gas-phase reaction Y(NMe2)3 → YH(NMe2)2 + MeN=CH2 by ωB97M-V//PBE0-D3(BJ) (remark: not checked against measurements) -> enthalpy change of the reaction at 298 K 183.2 kJ/mol, Gibbs free energy of reaction at 298 K and 1 bar 133 kJ/mol, Gibbs free energy of reaction at 500 K and 1 bar 96 kJ/mol, Gibbs free energy of reaction at 700 K and 1 bar 60 kJ/mol
the gas-phase reaction Al(CH3)F2 → AlF + CH3F by ωB97M(2)//PBE0-D3(BJ) (remark: not checked against measurements) -> molar reaction enthalpy at 298 K 325.5 kJ/mol
gas-phase reaction cyclo[CH(CH3)CH2CH2CH2CH2] → cyclo[CH(CH3)CH2CH2CHCH] + H2 by r2SCAN-D4//PBE0-D3(BJ) (remark: not checked against measurements) -> molar reaction enthalpy at 298 K 116.5 kJ/mol
gas-phase reaction NiCp2 → NiCp + Cp by r2SCAN+rVV10//PBE0-D3(BJ) (remark: not checked against measurements) -> molar reaction enthalpy at 298 K 378.3 kJ/mol
gas-phase reaction Bi(vinyl)3 → BiH(vinyl)2 + C2H2 by PBE0-D3(BJ) (remark: not checked against measurements) -> enthalpy change of the reaction at 298 K 172.5 kJ/mol, ΔS_rxn at 298 K and 1 bar 160 J/(mol K)
gas-phase reaction Zn(OiPr)2 + HF → ZnF(OiPr) + iPrOH by ωB97M-V//PBE0-D3(BJ) (remark: not checked against measurements) -> enthalpy change of the reaction at 298 K -31.0 kJ/mol, Gibbs free energy of reaction at 298 K and 1 bar -42 kJ/mol, Gibbs free energy of reaction at 500 K and 1 bar -52 kJ/mol, Gibbs free energy of reaction at 700 K and 1 bar -62 kJ/mol
formation of TaF4 and SiH3F from TaF5 and SiH3 via gas-phase abstraction by PW6B95-D3(BJ)//ωB97X-D3(BJ) (remark: the same calculation in ωB97M-V missed its lab check on transition metals' reaction enthalpies; strong spin-orbit coupling is left out) -> ΔH of reaction at 298 K -50.1 kJ/mol
gas-phase reaction SiMe3(NHSiMe3) + H2O → SiMe3(OH) + SiMe3(NH2) by ωB97M(2)//PBE0-D3(BJ) (remark: not checked against measurements) -> enthalpy change of the reaction at 298 K -29.4 kJ/mol